Calculated properties

| Formula | Space group | Method | Remark | Energy relative to the composition-weighted average of Y3In3AlGaN8 and Sc3In3AlGaN8 in their Cm forms [meV per atom] |
|---|---|---|---|---|
| monoclinic GaAlIn3Sc2YN8 | Cm | DFT (PBE) | doubtful: the cell and its end members may not have kept one structure | 19.98 |